{"formula": "F interstitial in amorphous In-Ga-Zn-O (In:Ga:Zn = 2:3:1)", "xc": "DD-PBE0", "remark": "a learned potential made the glass; not checked against measurements; a lower hop is often missed; one hop doesn't show how mobile it is", "spread (standard deviation) across sites of the lowest one-hop diffusion barrier of F, charge -1 [eV]": 0.39}
{"formula": "H interstitial in amorphous In-Sn-Zn-O (In:Sn:Zn = 1:1:1)", "xc": "HISS", "remark": "a learned potential made the glass; not checked against measurements; only 5 of 18 sites gave a value; a larger cell would probably lower r2SCAN's barrier at some sites", "inter-site standard deviation of the lowest single-step barrier, metal-bound H to hydroxyl, charge -1 [eV]": 0.31}
{"formula": "single H substituting for one O in amorphous In–Sn oxide of composition In:Sn = 1:1", "xc": "DD-PBE0", "remark": "a learned potential made the glass; not checked against measurements", "inter-site standard deviation of the lowest single-step barrier, metal-bound H to hydroxyl, charge +1 [eV]": 0.19}
{"formula": "an O vacancy holding one H in amorphous In-Sb oxide (In:Sb = 5:1)", "xc": "DFT-r2SCAN", "remark": "a learned potential made the glass; not checked against measurements; in r2SCAN it would probably ionise first at some sites", "inter-site standard deviation of the lowest single-step barrier, metal-bound H to hydroxyl, charge +1 [eV]": 0.53, "std. dev. of the lowest single-hop energy barrier over sites, H migration among metal sites, charge state +1 [eV]": 0.65}
{"formula": "O-vacancy defect in a-In-Ga-Zn-O of metal composition In:Ga:Zn = 10:1:1 (atomic)", "xc": "DFT-r2SCAN", "remark": "a learned potential made the glass; not checked against measurements", "standard deviation among sites of the lowest single-hop migration barrier of the vacancy, charge state +2 [eV]": 0.28}
{"formula": "amorphous indium zinc oxide (In:Zn = 1:2 in atomic ratio) with interstitial oxygen", "xc": "HISS", "remark": "a learned potential made the glass; not checked against measurements; it may sooner change its charge at most sites; a lower hop is often missed", "standard deviation over sites of the lowest single-hop barrier (charge 0, the O-O bond passes to another pair of O) [eV]": 0.25}
{"formula": "interstitial O in amorphous Ga-Zn oxide (Ga:Zn = 5:1)", "xc": "DFT-HSE06", "remark": "a learned potential made the glass; not checked against measurements; a lower hop is often missed", "standard deviation over sites of the lowest single-hop barrier (charge -2, the spare oxide ion moves on) [eV]": 0.29}